Computed values

With r2SCAN meta-GGA, we obtain for Rb2InBiI6 (R-3) (on the lattice of Cs2InBiI6) an average nearest-neighbor distance ⟨d_NN⟩ of 3.260 Å and a mean distance d_avg of the 9 nearest atoms from the Rb site of 4.198 Å.
With r2SCAN meta-GGA, we obtain for Ti2SiSn (I-4m2, tetragonal) (using the Ti2AlSn cell parameters) an average nearest-neighbor distance ⟨d_NN⟩ of 2.804 Å and a mean distance d_avg of the 12 nearest atoms from the Si site of 2.932 Å.
Calculations on WSiC2 (Pmc21, orthorhombic) (using the TiSiC2 cell parameters) with r2SCAN meta-GGA yield an average nearest-neighbor distance ⟨d_NN⟩ of 1.897 Å and a mean distance d_avg of the 5 nearest atoms from the W site of 2.203 Å.
With r2SCAN meta-GGA, we obtain for the Nb-Ta-V compound NbTaV (Imma, orthorhombic) (under +1.5% shear between [100] and [001]) an average nearest-neighbor distance ⟨d_NN⟩ of 2.721 Å, a shortest bond length from Nb to its first coordination sphere of 3.009 Å and a maximum distance from Nb to its first-shell neighbors of 3.263 Å.
With r2SCAN meta-GGA, we obtain for CdSn3Se4 (P4/mmm) (+1.5% shear strain between [100] and [001]) an average nearest-neighbor distance ⟨d_NN⟩ of 2.886 Å, a shortest bond length from Se to its first coordination sphere of 2.829 Å and a maximum distance from Se to its first-shell neighbors of 3.080 Å.
With r2SCAN meta-GGA, we obtain for the rubidium lithium zirconium fluoride RbLiZrF6 (P312, trigonal) (using the RbLiTiF6 cell parameters) an average nearest-neighbor distance ⟨d_NN⟩ of 2.065 Å and a mean distance d_avg of the 6 nearest atoms from the Zr site of 2.006 Å.
Calculations on RbO3Cl (R3m, rhombohedral) (using the CsO3Cl cell parameters) with r2SCAN meta-GGA yield an average nearest-neighbor distance ⟨d_NN⟩ of 1.832 Å and a mean distance d_avg of the 19 nearest atoms from the Rb site of 3.552 Å.
Calculations on the vanadium ruthenium cobalt silicide VRuCoSi3 (R3m, rhombohedral) (under biaxial strain of +2% in the (0001) plane, other dimensions fixed) with r2SCAN meta-GGA yield an average nearest-neighbor distance ⟨d_NN⟩ of 2.357 Å, a shortest bond length from Si to its first coordination sphere of 2.269 Å and a maximum distance from Si to its first-shell neighbors of 2.787 Å.
With HSE06 hybrid DFT, we obtain for Ag2ScBO4 (I-4) (on the lattice of Ag2AlBO4) an average nearest-neighbor distance ⟨d_NN⟩ of 1.724 Å and a mean distance d_avg of the 4 nearest atoms from the Sc site of 1.928 Å.
Calculations on BaWSe4 (I41/amd) (+2% biaxial strain in the (001) plane, other dimensions held) with r2SCAN meta-GGA yield an average nearest-neighbor distance ⟨d_NN⟩ of 2.485 Å, a shortest bond length from Ba to its first coordination sphere of 3.329 Å and a maximum distance from Ba to its first-shell neighbors of 3.462 Å.
With r2SCAN meta-GGA, we obtain for CdZnSSe (R3m, rhombohedral) (using the HgZnSSe cell parameters) an average nearest-neighbor distance ⟨d_NN⟩ of 2.423 Å and a mean distance d_avg of the 4 nearest atoms from the Cd site of 2.568 Å.
With r2SCAN meta-GGA, we obtain for the Mg-Sc-Ru compound MgSc2Ru (P4/mmm, tetragonal) (using the MgSc2Zr cell parameters) an average nearest-neighbor distance ⟨d_NN⟩ of 2.910 Å and a mean distance d_avg of the 12 nearest atoms from the Ru site of 2.951 Å.
With r2SCAN meta-GGA, we obtain for Rb2LiTlCl6 (Fm-3m) (on the lattice of Cs2LiTlCl6) an average nearest-neighbor distance ⟨d_NN⟩ of 2.824 Å and a mean distance d_avg of the 12 nearest atoms from the Rb site of 3.691 Å.
Calculations on LuTiNO2 (I212121, orthorhombic) (using the LaTiNO2 cell parameters) with r2SCAN meta-GGA yield an average nearest-neighbor distance ⟨d_NN⟩ of 2.087 Å and a mean distance d_avg of the 5 nearest atoms from the Lu site of 2.328 Å.
Calculations on the Fe-Cu-Ga compound FeCu2Ga4 (I4/mmm, tetragonal) (under biaxial strain of -3% in the (100) plane, other dimensions fixed) with r2SCAN meta-GGA yield an average nearest-neighbor distance ⟨d_NN⟩ of 2.392 Å, a shortest bond length from Ga to its first coordination sphere of 2.355 Å and a maximum distance from Ga to its first-shell neighbors of 2.805 Å.
Calculations on Zn4SSe2Te (Pmm2, orthorhombic) (under +1.2% shear between [100] and [010]) with HSE06 hybrid DFT yield an average nearest-neighbor distance ⟨d_NN⟩ of 2.463 Å, a shortest bond length from Te to its first coordination sphere of 2.609 Å and a maximum distance from Te to its first-shell neighbors of 2.611 Å.